First-principles data

Sr₂H₄Se₃S in Cm, no. 8 | rVV10 (remark: doubtful) | electron effective mass: 0.31 electron masses
KTlS in P3m1, no. 156 | WC | electron effective mass: 0.29 electron masses
KMgAgTe₂ in I4̄m2, no. 119 | TASK | electron effective mass: 0.27 electron masses
K₃RbTl₄S₄ in P3m1, no. 156 | BEEF-vdW | electron effective mass: 0.37 electron masses